HISS predicts that the vacancy–O complex (V(Si)–O(i)) in zinc blende SiGe (chemically ordered alloy, total spin moment of 1 μ_B in the -1 charge state and 0 μ_B in the -2 charge state) (remark: the same atoms are lower as another defect; from an extrapolated curve; such barriers missed their lab check, and real ones can be far lower) has a classical capture barrier from the configuration-coordinate curves (hole capture at charge -2) of 1.57 eV. DFT (r2SCAN) gives Ru on Cd's site in zinc-blende CdTe (F-43m) (net spin 0 μB at charge +2 and 1 μB at charge +1) a mass-weighted displacement ΔQ between the charge states (+2/+1) of 4.98 amu^½ Å and a largest displacement of an atom between the charge states (+2/+1) of 0.18 Å. PBEsol ΔSCF on r²SCAN+rVV10 geometries gives a C atom (in C13H17HfO; bonded to H, 2 C and Hf; C-C 1.41 to 1.42 Å, C-Hf 2.55 Å; one of 4 alike) of the adsorbed product of the step O-H* + Hf(MeCp)2Me(OMe) → O-Hf(MeCp)2(OMe)* + CH4 on hydroxylated alpha-phase Al2O3 (0001) with 15.3 × 10¹⁴ bridging OH groups per cm² (adsorbed at an areal density of 0.73/nm²) (remark: not checked against measurements; the product may have lower forms) a core-level C 1s binding-energy shift (relative to C bonded to H, 2 C and Hf in gaseous Hf(MeCp)2Me(OMe), a mean over 4 such atoms) of -1.64 eV. rev-vdW-DF2 on r²SCAN+rVV10 geometries gives one NO molecule in porous OSG (SiCOH) network of composition Si27C18O45H54 with three Si atoms for every two methyl groups (at the minimum-energy site of one simulation cell, centre 3.07 Å from the closest atom of the guest-free glass, closest contact O···H = 2.78 Å) (remark: not checked against measurements; the glass is a bond-switching model; the search can miss sites where the gas takes an electron or reacts) a solution energy (from the free gas, negative if bound) of -0.24 eV.